Zr$_{4}$GeC$_{2}$S in P-6m2
functional: PET-OMAD-S (machine-learned potential)
lowest zone-center optical phonon frequency (negative if imaginary): 89.73 cm⁻¹

FeIr3Ga2 in P4/mmm
functional: PET-OMat-S (machine-learned potential)
lowest zone-center optical phonon frequency (negative if imaginary): 66.92 cm⁻¹

NiCoRu$_{2}$ in P-6m2
functional: PET-OMat-S (machine-learned potential)
lowest zone-center optical phonon frequency (negative if imaginary): 114.6 cm⁻¹

Cu$_{2}$Pd$_{6}$Ge in C2/m
functional: PBEsol
lowest zone-center optical phonon frequency (negative if imaginary): 57.23 cm⁻¹

In$_{5}$As$_{4}$Sb in Imm2
functional: PBEsol
lowest zone-center optical phonon frequency (negative if imaginary): 37.33 cm⁻¹

Ga$_{5}$N$_{2}$As$_{2}$Sb in R3m
functional: PBEsol
lowest zone-center optical phonon frequency (negative if imaginary): 35.14 cm⁻¹

AlInLa in P-6m2
functional: PET-OMat-S (machine-learned potential)
lowest zone-center optical phonon frequency (negative if imaginary): 64.53 cm⁻¹

Al$_{5}$Co$_{4}$Fe in P4/mmm
functional: EAM (force field)
lowest zone-center optical phonon frequency (negative if imaginary): 78.59 cm⁻¹